| crystal | space group | system | theory | remark | result |
|---|---|---|---|---|---|
| Y₄In₂O | I4/mmm | neutral missing oxygen atom, 35-atom simulation cell, with respect to the elemental phases | r2SCAN | - | defect formation enthalpy ΔH_f 6.48 eV |
| Ga₅AlAs₃Sb₃ | Pm | neutral aluminum-on-arsenic antisite defect (site 2 of 3), 24-atom simulation cell, with respect to the elemental phases | PBEsol | doubtful | defect formation enthalpy ΔH_f 1.82 eV |
| Nb₅W₄ | I4/mmm | (100) surface, thickness t = 9.7 Å | r2SCAN+SOC | doubtful | density of electronic states g(E) within roughly 0.2 eV on either side of the Fermi level 0.896 states/eV per atom |
| chalcopyrite CuAlS2 | I-42d | V substituting for Cu, 1 in 10 | SevenNet-l3i5 (machine-learned potential) | - | energy of substitution 0.78 eV |
| Pb₇S₅SeTe | Imm2 | neutral missing sulfur atom (site 2 of 5), 28-atom simulation cell, with respect to the elemental phases | PBEsol | - | defect formation enthalpy ΔH_f 2.13 eV |
| La3P2 | R-3m | (11-20) surface, 8.3 Å film | HSE06 | - | density of electronic states g(E) within roughly 0.2 eV on either side of the Fermi level 0.567 states/eV per atom |
| Nb₂PtGa₃ | P6₃/mmc | (10-10) surface, thickness t = 8.9 Å | HSE06 | - | theoretical band gap 0.00 eV |
| BaAs₃ | P2₁/c | (001) surface, thickness t = 8.5 Å | HSE06 | - | theoretical band gap 0.72 eV |
| V₂Fe | P-3m1 | (10-10) surface, thickness t = 14.0 Å | HISS | - | density of electronic states g(E) within roughly 0.2 eV on either side of the Fermi level 0.280 states/eV per atom |
| Na₂TiTeO₆ | R3 | oxygen-site sulfur (site 2 of 2), site fraction 1/18 | HSE06 | - | theoretical widest band gap in the vicinity of the Fermi level 3.220 eV; theoretical HOMO-LUMO gap 3.220 eV |
| Zr₂Ti₄MoN₇ | C2/m | - | PBEsol | - | length of lattice vector a 9.682 Å; unit cell dimension b 4.341 Å; lattice constant c 6.832 Å; crystallographic density D_x 6.643 g/cc; mean nearest-neighbour (NN) spacing 2.093 Å; cell angle beta (conventional cell) 98.62 ° |
| RbAgO2 | Pmmm | neutral Ag interstitial, 32-atom cell | r2SCAN+rVV10 | - | net spin magnetization integrated over the cell 0.990 Bohr magnetons; maximum atom-resolved spin moment 0.084 Bohr magnetons |
| Ag₄CdGe₂S₇ | Cc | sulfur-site chlorine (site 6 of 7), site fraction 1/14 | PET-OMat-S (machine-learned potential) | - | energy of substitution -0.19 eV |
| GdAlO3 perovskite | Pnma | Cd substituting for Al, 1 in 8 | PBEsol | doubtful | net spin magnetization integrated over the cell 57 Bohr magnetons |
| Hf₂TiSe₆ | P-31m | freestanding sheet, number of layers: 1 | rVV10 | - | conduction band minimum below the vacuum level 5.32 eV |
| Sc₃RuGa₂Al₂Zn | Amm2 | - | LDA | doubtful: it includes the strain energy of another functional's geometry | ΔE_mix vs. P-62m Sc₃RuGa₂Al₃ and P-62m Sc₃RuGa₂Zn₃ -0.311 meV/atom |